First-principles data

When the (001) surface of Ti2ReTl (space group P4/nmm) is calculated with r²SCAN+rVV10, the surface formation energy is 0.53 J/m2.
When BaCrP (space group P4/nmm) (scheme: MBD-FI, parts: layers) is calculated with HSE06+TS (on r²SCAN+rVV10's structures), the HSE06+TS exfoliation energy is 84.2 meV/Å².
We ran r2SCAN on Na<sub>2</sub>HfMoO<sub>6</sub> (space group P2<sub>1</sub>/c) and found that its magnetic moment is 0.00 μ_B/atom.
When Ti<sub>2</sub>Hg<sub>4</sub>N (space group P-3m1) is calculated with r2SCAN, the ΔE<sub>f</sub> is -0.60 eV/atom.
When Cs5Cu2In2ReSe10 (space group C2/c) is calculated with HSE06, the theoretical E<sub>g</sub> is 0.89 eV.
We ran r2SCAN on the (01-12) surface of V2W (space group P-3m1) and found that its E<sub>vac</sub> − E<sub>F</sub> is 4.43 eV.
We ran r2SCAN on Tm2Ru2Sn (space group Fdd2) and found that its ρ is 10.70 g cm⁻³, its decomposition energy (negative if stable) is 145 meV atom⁻¹ and its electronic DOS g(E<sub>F</sub>) is 0.74 per eV per atom.
We ran r²SCAN+rVV10 on La<sub>3</sub>Cu<sub>3</sub>Sb<sub>4</sub> (space group I-43d) and found that its ΔE<sub>f</sub> is -0.96 eV/atom.
When rubidium cadmium trichloride (space group Pnma) is calculated with r²SCAN+rVV10, the ρ is 3.71 g cm⁻³, the decomposition energy (negative if stable) is 13 meV atom⁻¹ and the E<sub>coh</sub> per atom is 3.01 eV/atom.
We ran r²SCAN+rVV10 on As2O3 (space group P21) and found that its magnetic moment is 0.00 μ_B/atom.
We ran HSE06 on Pd<sub>8</sub>GeS (space group P-4) and found that its theoretical E<sub>g</sub> is 0.00 eV.
When Cd(OH)Cl (space group R-3m) is calculated with r²SCAN+rVV10, the magnetic moment is 0.00 μ_B/atom.